DFT results

- RuSb in No. 62, (011) surface: r2SCAN+rVV10 work function 4.8 eV
- Mn5O8 in No. 12: r2SCAN+U elongation of the equilibrium shape 1.011, flatness of the equilibrium shape 1.33, share of the equilibrium shape on its main form of face 30 %, mean surface energy of the equilibrium shape 1.04 J/m², formation energy of a 5 nm particle -1.888 eV per atom, sphericity of the equilibrium shape 0.92